At the r2SCAN+rVV10 level, the band of the Si-O stretch of O bonded to Hf and Si (mixed with the Hf-O stretch of O bonded to Hf and Si; one mode per cell) at the reacting site before the step Hf-O-H* + TiCl4 → Hf-O-TiCl3* + HCl (earlier: HfCl4 binds at O-H and loses Cl as HCl, then H2O replaces the grafted group's Cl with OH, releasing HCl (three times)) on low-cristobalite SiO2(101) (single-silanol coverage: 4.9 nm⁻²) (1.6 nm² surface cell) (remark: such values missed their lab check in r2SCAN+rVV10) shows a harmonic wavenumber of 1053 cm^-1 and an ω_harm (D in place of H) of 1047 cm^-1.